Simulation summary

monoclinic AlGa7As4Sb4 (No. 6) was studied in DFT-r2SCAN, where its mean distance from Ga to its 4 nearest neighbours equals 2.561 Å and its mean distance from Al to its 4 nearest neighbours equals 2.560 Å.
Within DFT-PBEsol, monoclinic In5GaAl2As8 (No. 6) is found to have a mean distance from Ga to its 4 nearest neighbours of 2.482 Å and a mean distance from In to its 4 nearest neighbours of 2.622 Å.
Within DFT-PBEsol, triclinic AlGa3TeSeS2 (No. 1) is found to have a mean distance from Ga to its 4 nearest neighbours of 2.459 Å.
monoclinic GaAlAsSb (No. 8) was studied in DFT-PBEsol, where its mean distance from Ga to its 4 nearest neighbours equals 2.557 Å.
ScIn2Ga3N6 (Cm) was studied in DFT-PBE, where its mean distance from Ga to its 4 nearest neighbours equals 2.003 Å.
Within DFT-PBEsol, monoclinic In3Al2GaN6 (No. 8) is found to have a mean distance from Ga to its 4 nearest neighbours of 2.011 Å and a mean distance from Al to its 4 nearest neighbours of 1.947 Å.
orthorhombic InGaPAs (No. 24) was studied in DFT-PBE, where its mean distance from Ga to its 4 nearest neighbours equals 2.446 Å.
monoclinic In2Ga3AlN6 (No. 8) was studied in DFT-PBEsol, where its mean distance from Ga to its 4 nearest neighbours equals 1.962 Å.
Within DFT (LDA), orthorhombic In2Ga2SbP3 (No. 35) is found to have a mean distance from Ga to its 4 nearest neighbours of 2.436 Å.
Within DFT-PBEsol, monoclinic AlGa3P3As (No. 8) is found to have a mean distance from Ga to its 4 nearest neighbours of 2.379 Å and a mean distance from Al to its 4 nearest neighbours of 2.392 Å.
Within DFT-PBEsol, InGaAl4N6 (Cm) is found to have a mean distance from Ga to its 4 nearest neighbours of 1.954 Å and a mean distance from In to its 4 nearest neighbours of 2.109 Å.
monoclinic InGa2AlO6 (No. 8) was studied in DFT-PBEsol, where its mean distance from Ga to its 4 nearest neighbours equals 1.855 Å and its mean distance from In to its 4 nearest neighbours equals 2.124 Å.